Calculated properties

According to r2SCAN meta-GGA, SrPd2Sn in P63/mmc, hexagonal has a total magnetic moment per atom of 0.00 μB/atom.